DFT results

| Compound | Space group | Case | Method | Remark | Result |
|---|---|---|---|---|---|
| Pd3Te2 | Cmcm, No. 63 | (110) face, slab thickness = 14.8 Å | HSE06 | - | DOS within ~0.2 eV of E_F 0.439 states/eV per atom |
| Ca4S3 | R-3m | - | v2-sregTM | - | DOS within ~0.2 eV of E_F 0.203 states/eV per atom |
| In4Ni3 | C2/m, No. 12 | (001) face, slab thickness = 9.8 Å | PBEsol | - | DOS within ~0.2 eV of E_F 0.618 states/eV per atom |
| RhZr4Ge | I422, No. 97 | (100) face, slab thickness = 13.1 Å | r2SCAN | - | DOS within ~0.2 eV of E_F 0.985 states/eV per atom |
| Ga2PdPtCa | P4/nmm, No. 129 | (100) face, slab thickness = 8.2 Å | LDA | - | DOS within ~0.2 eV of E_F 0.457 states/eV per atom |
| Zn3Pd | Pm-3m, No. 221 | (111) face, slab thickness = 4.4 Å | r2SCAN | doubtful | DOS within ~0.2 eV of E_F 0.436 states/eV per atom |
| Sr3IrN3 | P63/m | (0001) surface, 13.1 Å film | r2SCAN | - | DOS within ~0.2 eV of E_F 0.811 states/eV per atom |
| PtIr4V5 | P4/mmm, No. 123 | (101) face, slab thickness = 10.7 Å | HSE06 | - | DOS within ~0.2 eV of E_F 0.510 states/eV per atom |
| ZnSc3Mg | - | (010) slab, t_film ≈ 10 Å, surface ∥ parent {001}_tet, Li replacing the outermost Sc | PBEsol | - | DOS within ~0.2 eV of E_F 0.827 states/eV per atom |
| AlPd7Ge2 | I4/mmm, No. 139 | - | HSE06 | - | DOS within ~0.2 eV of E_F 0.239 states/eV per atom |
| In8Al | I4/mmm | - | HISS | doubtful | DOS within ~0.2 eV of E_F 0.363 states/eV per atom |
| CaAu2Zn5 | Immm | - | r2SCAN+SOC | - | DOS within ~0.2 eV of E_F 0.362 states/eV per atom |
| Pd5Se4 | P2_1/c, No. 14 | (010) face, slab thickness = 9.2 Å | PBEsol | - | DOS within ~0.2 eV of E_F 0.583 states/eV per atom |
| L12 CrPt3 | Pm-3m | (311) surface, 5.8 Å film | HISS | - | DOS within ~0.2 eV of E_F 0.385 states/eV per atom; spin polarization near the Fermi level 4.18 % |
| Pt2FeW | I4/mmm, No. 139 | (100) face, slab thickness = 7.5 Å | MS-B86bl | - | DOS within ~0.2 eV of E_F 0.628 states/eV per atom; spin polarization near the Fermi level -28.12 %; largest atomic spin magnetic moment 2.762 μ_B |
| InNiRhMg | F-43m, No. 216 | - | vdW-DF3-opt1 | - | DOS within ~0.2 eV of E_F 0.561 states/eV per atom; average v_F 4.537 10⁵ m/s |